Computed values

Ta3N5 [Cmcm], Er on Ta's site, on the 4c site with 6 N neighbours at a mean 2.08 Å / r2SCAN / distance from the Er atom to its nearest neighbour, N (charge +3): 2.17 Å / displacement of the Er atom from the lattice site (charge +3): 0.18 Å / distance from the Er atom to its nearest neighbour, N (charge +2): 2.25 Å / displacement of the Er atom from the lattice site (charge +2): 0.25 Å
clean (111) surface of aluminum, band of the bend of CH bonded to two C (mixed with the bend of CH bonded to two C and Ru; bend of CH bonded to Al and two C; the 2nd highest in wavenumber of 6 such; one mode per cell) at the reacting site after the step RuCp2 → Ru(C5H5)* + C5H5*, simulation cell of 1.1 nm² / r2SCAN+rVV10 (remark: such values missed their lab check in r2SCAN+rVV10; the product may have lower forms) / harmonic wavenumber: 1267 cm-1 / harmonic wavenumber with D in place of H: 995 cm-1
hexagonal aluminum nitride [P6_3mc, hexagonal], brittle cleavage along a (10-10) sheet of Te solutes occupying N lattice sites, WZ phase, Te coverage of the plane 1.62 nm⁻² = 1 per 4 primitive surface cells, cell charge q = 0, interlayer distance at the cut 1.79 Å, both surfaces Al–N terminated / r2SCAN+rVV10 on r2SCAN geometries (remark: not checked against measurements; may depend on the slab's thickness) / change in the relaxed work of separation per Te atom (its segregation energy from the crystal to the new surface, negative if it embrittles): -7.97 eV / relative change in the relaxed work of separation (from the pure crystal's): -39.4 % / relaxed work of separation (both faces together): 3.17 J/m²
yttrium at the coincidence interface joining the (111) face of copper to the tantalum-terminated (0001) face of trigonal Ta2N, solute coverage 1 atom per 0.72 nm², 13:9 coincidence cell, 13.9° rotation, Ta2N strained -1.2% and -1.2% / PBEsol (remark: the same calculation in r2SCAN missed its lab check; an idealized interface, with no sites tried inside the Ta2N; the conductor would break within itself first) / Rice-Wang change in the work of separation per solute atom (negative if embrittling) (solute on the Ta2N fracture surface): -1.09 eV